Simulation summary

Within HSE12s, Nb₂MnSi₂ (P4/mbm, no. 127) (remark: not the ground state) is found to have a mean density of states in a window of roughly ±0.4 eV centred on EF of 0.319 states/eV per atom, a spin polarisation in the vicinity of the Fermi level of 57.76 % and a largest single-site spin moment (m_max) of 4.163 μB. Within r2SCAN, Ag incorporated on the Pd sublattice (Ag_Pd) in Pd₂Sn₃ (P6₃/mmc, no. 194) (1 in every 12 substituted) is found to have a mean density of states in a window of roughly ±0.4 eV centred on EF of 0.338 states/eV per atom. Within PBEsol, Cu substituting for Rh in Mg2RhAu (Fm-3m) (1 in 8) is found to have a mean density of states in a window of roughly ±0.4 eV centred on EF of 0.400 states/eV per atom. Within PBEsol, Sc₅Rh₄Sn (P4/mmm, no. 123) is found to have a mean density of states in a window of roughly ±0.4 eV centred on EF of 0.458 states/eV per atom. Ta incorporated on the Hf sublattice (Ta_Hf) in HfPtGa (P6̄2c, no. 190) (1 in every 12 substituted) was studied in r2SCAN+D3(BJ)-ATM, where its mean density of states in a window of roughly ±0.4 eV centred on EF equals 0.292 states/eV per atom. The neutral P vacancy (V_P) in BaPtP₂ (P2/m, no. 10) (32-atom supercell) was studied in r2SCAN+SOC, where its mean density of states in a window of roughly ±0.4 eV centred on EF equals 0.163 states/eV per atom. Within r2SCAN, Ca incorporated on the In sublattice (Ca_In) in phi-AgIn₂ (1 in every 16 substituted) is found to have a mean density of states in a window of roughly ±0.4 eV centred on EF of 0.366 states/eV per atom. Within LDA, Nb₂BAs (P6₃/mmc, no. 194) is found to have a mean density of states in a window of roughly ±0.4 eV centred on EF of 0.308 states/eV per atom. Within BEEF-vdW, Nb₄VSi₃ (C2/c, no. 15) is found to have a mean density of states in a window of roughly ±0.4 eV centred on EF of 0.625 states/eV per atom. Within SOGGA11, LaRuRhAs₂ (I4̄m2, no. 119) is found to have a mean density of states in a window of roughly ±0.4 eV centred on EF of 0.599 states/eV per atom. Sb incorporated on the Sn sublattice (Sb_Sn) in Rh₇Sn (Fm3̄m, no. 225) (1 in every 4 substituted) was studied in HSE12s, where its mean density of states in a window of roughly ±0.4 eV centred on EF equals 0.727 states/eV per atom. The neutral W vacancy (V_W) in Ta₄WRu₃ (I4/mmm, no. 139) (32-atom supercell) was studied in optB88-vdW, where its mean density of states in a window of roughly ±0.4 eV centred on EF equals 0.834 states/eV per atom. A neutral Ge-on-V antisite (site 2 of 3) in TiV3C2Ge2 (P3m1) (32-atom cell) was studied in r2SCAN+D3(BJ)-ATM, where its mean density of states in a window of roughly ±0.4 eV centred on EF equals 0.581 states/eV per atom. Within r2SCAN, the neutral Zr vacancy (V_Zr) in LaZr₂Ir₂ (I4/mmm, no. 139) (25-atom supercell) is found to have a mean density of states in a window of roughly ±0.4 eV centred on EF of 0.802 states/eV per atom. Sb substituting for Si in MoNi2Si2 (P4/mbm) (1 in 12) was studied in OFR2, where its mean density of states in a window of roughly ±0.4 eV centred on EF equals 0.303 states/eV per atom. Au incorporated on the Cu sublattice (Au_Cu) (next to 8 Cu) in β1-Cu₃Al (Fm3̄m, no. 225) (1 in every 24 substituted) was studied in LDA, where its mean density of states in a window of roughly ±0.4 eV centred on EF equals 0.272 states/eV per atom. Nb₆WZn (I4/mmm, no. 139) was studied in v2-sregTM, where its mean density of states in a window of roughly ±0.4 eV centred on EF equals 1.004 states/eV per atom. Within optB88-vdW, Hf incorporated on the La sublattice (Hf_La) in La₄AgGa (P4/mcc, no. 124) (1 in every 16 substituted) is found to have a mean density of states in a window of roughly ±0.4 eV centred on EF of 1.329 states/eV per atom. Within LAK, BaSrMg₅Ag₅ (Pmmm, no. 47) is found to have a mean density of states in a window of roughly ±0.4 eV centred on EF of 0.501 states/eV per atom. ordered Mg₀.₆₂₅Zn₀.₃₇₅ (P6₃/mcm, no. 193) was studied in HSE06, where its mean density of states in a window of roughly ±0.4 eV centred on EF equals 0.300 states/eV per atom. The neutral Sc vacancy (V_Sc) in ScTaRuIr (F4̄3m, no. 216) (32-atom supercell) was studied in r2SCAN, where its mean density of states in a window of roughly ±0.4 eV centred on EF equals 0.733 states/eV per atom. Within HSE06, Zr₂TiPdTe₈ (Pm, no. 6) is found to have a mean density of states in a window of roughly ±0.4 eV centred on EF of 0.304 states/eV per atom. Within MS-PBEl, Pt incorporated on the Ru sublattice (Pt_Ru) (site 1 of 3) in Ru₇B₃ (P6₃mc, no. 186) (1 in every 28 substituted) is found to have a mean density of states in a window of roughly ±0.4 eV centred on EF of 0.821 states/eV per atom. Within rev-vdW-DF2, Si incorporated on the Ge sublattice (Si_Ge) (5-fold site) in Ni₂ZrGe₂ (P4/nmm, no. 129) (1 in every 16 substituted) is found to have a mean density of states in a window of roughly ±0.4 eV centred on EF of 0.534 states/eV per atom.